First-principles data

We ran r²SCAN+U on Cs$_{2}$N$_{4}$NiO$_{12}$ (P$\bar{1}$, #2) and found that its average net Bader charge per Cs atom is 0.94 e, its average net Bader charge per Ni atom is 1.37 e, its average net Bader charge per N atom is 0.89 e and its average net Bader charge per O atom is -0.57 e.
When Ir4SnBi12 (Im-3) is calculated with r²SCAN+rVV10, the average net Bader charge per Ir atom is -0.80 e, the average net Bader charge per Sn atom is 0.22 e and the average net Bader charge per Bi atom is 0.25 e.